Calculated properties

| Crystal | Space group | Functional | Atomic volume [Å³ per atom] |
|---|---|---|---|
| Ba2Mg4Sn3Sb | P-4m2 | DFT (r2SCAN) | 29.4 |
| SrRhPdSn2 | I-4m2 | DFT (r2SCAN) | 23.4 |